Calculated properties

| Crystal | Symmetry | Method | Formation energy per atom [eV/atom] | measured |
|---|---|---|---|---|
| GeS2 | Fdd2 | r2SCAN meta-GGA | -0.43 | GeS2 (phase not stated): formation enthalpy = -125.4 kJ/mol (298 K) |